1. trigonal Y2SSeH2 (#164): DFT-PBEsol electron effective mass 0.27 mₑ
2. MoAl (P4/mmm): HSEsol min. optical phonon freq. at Γ (imag. as negative) 202.7 cm^-1
3. orthorhombic YNbO4 (#63): DFT-PBEsol θD from elastic constants 345.8 K
4. SnSi5Ge4 (Imm2): DFT-r2SCAN ΔEf 0.06 eV/atom
5. tetragonal LiNa2BN2 (#139): DFT (LDA) electron effective mass 0.48 mₑ
6. Ca3PIBr2 (P4/mmm): r²SCAN+D3(BJ)+SOC ΔEf -2.04 eV/atom
7. monoclinic LaAlSe2 (#11): HSE12 calculated minimum direct band gap 1.889 eV
8. trigonal Pb2SnSSe2 (#164), -1% isotropic strain within the (10-10) plane: DFT-PBEsol ΔE vs. the undeformed cell 1.470 meV atom⁻¹, mean biaxial stress (tension positive) -0.889 GPa
9. cubic Ta7In (#225): MS-B86bl volume per atom 18.3 Å^3/atom
10. orthorhombic CdInAlO4 (#74): DFT-PBEsol (remark: doubtful) orientationally averaged effective hole mass (harmonic average) 1.434 mₑ
11. tetragonal Co5AlIn2 (#139): DFT-PBEsol volume per atom 12.9 Å^3/atom
12. Ir3Li (P4/mmm), on the lattice of Ir3Zn: v2-sregTM mean carrier speed at the Fermi energy 4.584 10⁵ m/s
13. tetragonal RuPt2Zn (#119): TM electronic density of states near the Fermi level (within about 0.2 eV) 0.947 states/eV per atom, mean carrier speed at the Fermi energy 2.050 10⁵ m/s
14. triclinic AgSO4 (#2): DFT-HSE06 (remark: doubtful) calculated minimum direct band gap 1.016 eV
15. InGaSb2O8 (P-1): DFT-PBEsol (remark: without LO-TO splitting) highest optical phonon frequency at Γ 753 cm^-1
16. orthorhombic BaAlGaSe4 (#40): DFT-PBEsol aggregate compressional wave velocity VP 3.372 km s⁻¹, polycrystalline shear wave velocity 1.909 km s⁻¹, θD from elastic constants 208.1 K